Computed values

SF4/Ir(111), clean surface, not dissociated, surface concentration 0.98E14 cm-2
functional: rev-vdW-DF2
remark: at best metastable, as a reacted form is lower in r2SCAN+rVV10
shortest S_ads–Ir_surf bond distance: 2.23 Å